Simulation summary

compound, system, method, remark, "ΔE for filling V_O with ½Cl2 (q = 0 → +1, EF = E_CBM, negative if favorable) [eV]", "ΔE for filling V_O with ½Cl2 (q = +2 → +1, EF = E_CBM, negative if favorable) [eV]"
Cl_O in a-InGaZnO4 (cooling rate 3 K/ps), "O site coordinated by one Ga (1.88 Å), two Zn (2.02, 2.10 Å) and one In (2.29 Å) in the pristine host", HSE06, a learned potential made the glass; not checked against measurements; one site in one model; includes a lasting rearrangement of the glass, -2.15, -1.77